Simulation summary

With transition-state theory on optB88-vdW//r²SCAN+rVV10, we obtain for the reaction [C4H9S]* + HfCp(NMe2)3 → NMe2* + [C4H9S]Hf(C5H5)(NMe2)2 (HfCp(NMe2)3 = (cyclopentadienyl)tris(dimethylamido)hafnium) at a full inhibitor layer of butanethiol (bound by BuSH → C4H9S* + ½ H2; 6.1 per nm²), less one molecule per cell, on bare (110) face of tungsten (at a gas pressure of 10 Pa, in a 1.48 nm² simulation cell) (remark: not checked against measurements; from a constrained structure, not a true saddle; the reference layer relaxed to a lower form; with estimated vibrations) a log k (base 10, k in s⁻¹) for the surface reaction from the adsorbed state at 250 °C of -69.6.
With transition-state theory on optB88-vdW//r²SCAN+rVV10, we obtain for the reaction acetone → C3H5O* + H* (as an enolate) on amorphous HfO2 surface with an OH density of 6.7 nm⁻² (at a gas pressure of 10 Pa, in a 1.19 nm² simulation cell) (remark: r2SCAN+rVV10 missed its lab check on sticking probabilities; one patch of a glass that a learned potential made; with estimated vibrations) a log k (base 10, k in s⁻¹) for the surface reaction from the adsorbed state at 250 °C of 3.6.
Calculations on the reaction [C8H18O3P]H* + HfCp(NMe2)3 → [C8H18O3P]Hf(C5H5)(NMe2)2* + HNMe2 (HfCp(NMe2)3 = (cyclopentadienyl)tris(dimethylamido)hafnium) at a full inhibitor layer of octylphosphonic acid (bound by OctPO3H2 → PC8H18O3* + ½ H2; 5.7 per nm²) on bare (0001) face of ruthenium (at a gas pressure of 10 Pa, in a 1.57 nm² simulation cell) with transition-state theory on rev-vdW-DF2//r²SCAN+rVV10 (remark: not checked against measurements; a lower path may exist; a structure isn't fully relaxed; an inhibitor lifts off the surface, over an unknown barrier; from a constrained structure, not a true saddle; with estimated vibrations) yield a log k (base 10, k in s⁻¹) for the surface reaction from the adsorbed state at 250 °C of -102.2.
With transition-state theory on rev-vdW-DF2//r²SCAN+rVV10, we obtain for the reaction [C5H14NSi]* + Hf(NMe2)4 → NMe2* + [C5H14NSi]Hf(NMe2)3* (Hf(NMe2)4 = tetrakis(dimethylamido)hafnium) at a full inhibitor layer of (dimethylamino)trimethylsilane (bound by SiMe3(NMe2) → SiC5H14N* + ½ H2; 2.0 per nm²) on bare (111) face of rhodium (at a gas pressure of 10 Pa, in a 0.99 nm² simulation cell) (remark: not checked against measurements; from a constrained structure, not a true saddle; its electronic state is in doubt; r2SCAN+rVV10's magnetism here may be an artefact; with estimated vibrations) a log k (base 10, k in s⁻¹) for the surface reaction from the adsorbed state at 250 °C of -28.7.
With transition-state theory on optB88-vdW//r²SCAN+rVV10, we obtain for the reaction Ru(tmm)(CO)3 → Ru(tmm)(CO)2* + CO* (Ru(tmm)(CO)3 = tricarbonyl(trimethylenemethane)ruthenium) at a full inhibitor layer of octylphosphonic acid (bound by OctPO3H2 → PC8H18O3* + ½ H2; 5.4 per nm²) on bare (111) face of copper (at a gas pressure of 10 Pa, in a 1.48 nm² simulation cell) (remark: not checked against measurements; a surface atom is drawn up, over an unknown barrier; from a constrained structure, not a true saddle; the inhibitors move aside, over an unknown barrier; with estimated vibrations) a log k (base 10, k in s⁻¹) for the surface reaction from the adsorbed state at 250 °C of -49.1.
With transition-state theory on rev-vdW-DF2//r²SCAN+rVV10, we obtain for the reaction O-[C3H9Si]* + MoCl5 → O-MoCl4* + [C3H9Si]Cl at a full inhibitor layer of (dimethylamino)trimethylsilane (bound by SiMe3(NMe2) + H* → SiC3H9* + C2H7N; 3.4 per nm²), less one molecule per cell, on Si(100)(2×1) saturated with one OH/H pair per dimer (all OH on one side of the row) (at a gas pressure of 10 Pa, in a 1.18 nm² simulation cell) (remark: not checked against measurements; an electron may have moved between the precursor and the surface; an unconfirmed saddle; its electronic state is in doubt; with estimated vibrations) a log k (base 10, k in s⁻¹) for the surface reaction from the adsorbed state at 400 °C of -3.6.
With transition-state theory on rev-vdW-DF2//r²SCAN+rVV10, we obtain for the reaction [C4H9S]* + InMe3 → Me* + [C4H9S]InMe2* (InMe3 = trimethylindium) at a full inhibitor layer of butanethiol (bound by BuSH → C4H9S* + ½ H2; 5.9 per nm²), less one molecule per cell, on bare (110) face of molybdenum (at a gas pressure of 10 Pa, in a 1.54 nm² simulation cell) (remark: not checked against measurements; from a constrained structure, not a true saddle; the top may be a constrained point on the way into the layer; with estimated vibrations) a log k (base 10, k in s⁻¹) for the surface reaction from the adsorbed state at 250 °C of 3.4.
Calculations on the reaction Mo(PhEt)(PhEt·H)* + H2 → MoH(PhEt)(PhEt·H)* + H* (with that H on an atom that held the fragment) on methylated amorphous SiO2 (a model of SiOCH), with 2.8 Si-CH3 and 1.4 OH per nm², carrying the product of O-H* + Mo(PhEt)2 → O-Mo(PhEt)(PhEt·H)* (1.45 nm² cell, gas at 10 Pa) with transition-state theory on HSE06-D3(BJ)//r²SCAN+rVV10 (remark: not checked against measurements; a lower path may exist; one patch of a glass that a learned potential made; the precursor's own reaction is doubtful; the slab may have a lower form; with estimated vibrations) yield a log k (base 10, k in s⁻¹) for the surface reaction from the adsorbed state at 250 °C of -0.2.